{"compound": "H-terminated Si(100)-(2×1), one H per surface dimer atom", "system": "reaction SnCl4 → SnCl3* + Cl* (opening one of the surface's Si-Si bonds), 1.18 nm² cell", "method": "r2SCAN+rVV10", "remark": "other bonds change too", "product-state length of the newly formed Sn–Si bond [angstrom]": 2.57, "product-state length of the newly formed Cl–Si bond [angstrom]": 2.08}